rutile manganese(II) fluoride, +1.2% equibiaxial strain in (001) by SCAN (remark: not the ground state) => net magnetic moment 1.67 μB per atom